{"formula": "C1 Hf2 N3 Zr2", "sg": "R-3m, #166", "case": "(0001) biaxial strain, ε = +1.5%", "xc": "PET-OMat-S (machine-learned potential)", "energy relative to the unstrained cell [meV/atom]": 7.371, "mean in-plane stress, positive in tension [GPa]": 6.410}
{"formula": "Ga2 N7 Sc5", "sg": "C2/m, #12", "xc": "MACE-MPA-0 (machine-learned potential)", "formation energy [eV/atom]": -1.37}
{"formula": "Ag1 Fe1 Ni1 Pb1", "sg": "P4mm, #99", "xc": "PBEsol", "volume [Å³/atom]": 15.7}
{"formula": "γ-Mg2GeO4", "xc": "AM05", "calculated smallest direct gap [eV]": 3.184, "lab value": "Mg2GeO4 (spinel, Fd-3m): optical gap = 5.1 eV (film, spectroscopic ellipsometry)"}
{"formula": "cubic BaSnO3", "xc": "PBEsol", "shear modulus (Hill average) [GPa]": 96.78, "Young's modulus (Hill average) [GPa]": 238.8, "elastic constant C11 [GPa]": 280.1, "elastic constant C12 [GPa]": 84.19, "elastic constant C44 [GPa]": 96.00, "Poisson's ratio (Hill average)": 0.234, "lab value": "shear modulus = 99.9 GPa (cubic, ceramic), Young's modulus = 244 GPa (cubic, ceramic, 298 K, about 95% dense), Poisson's ratio = 0.22 (cubic, ceramic, 298 K, about 95% dense, derived from measured E and G)"}
{"formula": "LaLuAl2O6", "sg": "P-3m1", "xc": "PBEsol", "calculated smallest direct gap [eV]": 3.603}
{"formula": "Br2 Cd1 Cl2 Hg1", "sg": "P21/m, #11", "case": "-1.6% [010] uniaxial strain", "xc": "vdW-DF2", "remark": "doubtful", "hole mass (harmonic mean over directions) [m_e]": 1.169}
{"formula": "Ge2 Si1 Sn1", "sg": "R3m, #160", "case": "+1.6% [0001] uniaxial strain", "xc": "GFN1-xTB (tight binding)", "volume [Å³/atom]": 25.5}